Compound & Space group & System & Theory & Remark & Result \\
\hline
B-diniobium pentoxide & - & P substitutional on Nb & r²SCAN with HSE06 band edges & a charge may not be stable & lowest thermodynamically stable charge state -2 e \\
Si(100)-(2×1) surface with every surface dimer terminated by one Cl per atom & - & etch step Cl2(g) → Cl (held as an anion, near the surface but with no covalent bond to it) + Cl (on the site's own Si and its neighbour Ge), with the surface's Si-Ge (the named bond) parted (the first reaction of Cl2 near the Si-Ge dimer bond of (*Ge)2(*GeCl)SiCl; Ge in place of three of the site's Si neighbours), 1.18 nm² cell & HSE06-D3(BJ)//r²SCAN+rVV10 with a ωB97M-V cluster correction & not checked against measurements & ΔE_ads before reaction (negative if bound) -0.18 eV; reaction energy referenced to the separated reactants 0.31 eV \\
O on N's site in a stack of amorphous Ta2O5 between TiN(001) electrodes & - & 4.2 Å inside the electrode from interface 1, at a site bonded to 6 Ti, 8.6×10¹³ per cm² & HSE06 hybrid DFT & one site in one model & QTAIM atomic charge of O -1.49 e \\
o-hafnium(IV) oxide & No. 29 & Co interstitial & r²SCAN with HSE06 band edges & a lower state may be missing; a further charge may be stable & maximum stable charge state 3 e; lowest thermodynamically stable charge state -1 e \\
iridium (Ir) & - & vacancy-mediated Ir self-diffusion, path: a nearest-neighbour hop & RPBE & - & diffusion energy barrier 2.50 eV \\
the reaction Mo((CH3)3CN)2(N(CH3)2)2* → Mo((CH3)3CN)2(CH3NCH2)(N(CH3)2)* + H* on Mo(321) & - & - & rev-vdW-DF2 & this method puts whole depositions too far uphill & reaction energy with each species adsorbed separately -1.52 eV \\
aqueous silicon–hydrogen bond oxidation in the Si(GeH3)F2–H cluster model of SiGe with HO2⁻ as the oxidizing agent & - & 3 further explicit waters, etchant at 1 mol/L, an alternative to the lowest path found, multistep oxidation & r²SCAN-D4/SMD//B3LYP-D4 & this method missed its lab check; rough, as a constrained structure stands in for a saddle & Gibbs free energy barrier at 25 °C (largest rise from the reactants or any preceding minimum) 21.8 kJ mol⁻¹ \\
InGaZnO4 (amorphous, quench rate = 3 K/ps) & - & O atom (of a hydroxyl; neighbours In at 2.08 Å (which has 6 O), In at 2.16 Å (5 O); H at 0.981 Å; 0.98 Å from the defect) at interstitial H (charge -1; as a hydroxyl; nearest metals Ga at 2.4 Å, Ga at 2.4 Å, In at 2.6 Å, In at 2.7 Å and In at 2.9 Å) & HSE06 ΔSCF on r²SCAN geometries & a learned potential made the glass; metals trap two of the electrons, and in HSE06 such forms are almost never as stable as charge +1; without the cell's charged background, about 0.2 eV higher per unit of positive charge & ΔE_B(O 1s) with respect to the pristine-film O average 0.84 eV \\